When InGa$_2$Y$_3$N$_6$ (space group C2/m) is calculated with r²SCAN, the harmonic mean of the directional hole effective masses is 0.579 m_e. We ran DSH on AlScN$_2$ (space group Pmc2$_1$) and found that its computed energy gap is 3.5 eV. We ran r²SCAN on wurtzite gallium phosphide (space group P6$_3$mc) (+1.2% equibiaxial strain in (10-10)) and found that its E$_{strain}$ is 3.387 meV per atom and its mean biaxial stress (tension positive) is 2.319 GPa. When Bi₄SOSe₂Cl₄ (space group #8) is calculated with r2SCAN+D3(BJ), the electron band mass is 0.77 m_e. We ran r²SCAN on Hf$_3$Ge$_3$N$_8$ (space group R-3m) (+1.5% equibiaxial strain in (11-20)) and found that its static relative permittivity is 27. When BaYSe2F (space group P4/mmm) (-3% biaxial strain in the (001) plane, other dimensions held) is calculated with GGA-PBEsol, the minimum optical phonon frequency ω$_{min}$ at the Γ point (imaginary modes negative) is 29.56 cm^-1, the relative permittivity ε$_r$ (electronic contribution, averaged over directions) is 6.028, the long-wavelength refractive index n$_∞$ averaged over polarisation directions is 2.455 and the optical birefringence (extraordinary minus ordinary) is -0.414. We ran r²SCAN on SnPb$_2$Se$_2$Te (space group Immm) and found that its unit cell dimension a is 4.411 Å, its cell length b is 6.249 Å, its lattice parameter c is 13.24 Å, its crystal density is 7.449 g/cm^3, its mean nearest-neighbor separation is 3.074 Å and its mean Pb–neighbor distance (6 nearest neighbors) is 3.150 Å. We ran PET-OMAD-S (machine-learned potential) on Zn$_2$Cd$_3$Te$_5$ (space group I-4m2) and found that its shear modulus (VRH average) is 17.22 GPa, its Hill Young's modulus E$_H$ is 45.49 GPa, its elastic modulus C$_{11}$ is 68.42 GPa, its elastic modulus C$_{12}$ is 22.04 GPa, its elastic modulus C$_{13}$ is 35.83 GPa and its elastic modulus C$_{33}$ is 57.78 GPa. We ran GGA-PBEsol on Sn$_2$Al$_3$RhTi$_3$ (space group P-62m) and found that its elastic modulus C$_{33}$ is 162.5 GPa, its elastic modulus C$_{44}$ is 62.36 GPa, its ν$_{VRH}$ is 0.346, its v$_L$ (polycrystal) is 5.239 km s⁻¹, its speed of sound (shear waves, polycrystal) is 2.545 km s⁻¹ and its Debye characteristic temperature from elastic data is 328.7 K. When RuScBa$_2$O$_6$ (space group Fm-3m) is calculated with HSEsol (remark: not the ground state), the minimum optical phonon frequency ω$_{min}$ at the Γ point (imaginary modes negative) is 124.1 cm^-1. When PdRuYSi$_2$ (space group I-4m2) is calculated with GGA-PBEsol, the (ρλ)_ab is 18.22 10⁻¹⁶ Ω m², the c-axis resistivity–mean free path product is 11.53 10⁻¹⁶ Ω m², the ν$_{VRH}$ is 0.263, the v$_L$ (polycrystal) is 6.261 km s⁻¹, the speed of sound (shear waves, polycrystal) is 3.551 km s⁻¹ and the Debye characteristic temperature from elastic data is 464.3 K. We ran r²SCAN on ReHf (space group Pm-3m) (same cell size and shape as TiRe) and found that its bulk resistivity at room temperature is 3 μΩ-cm.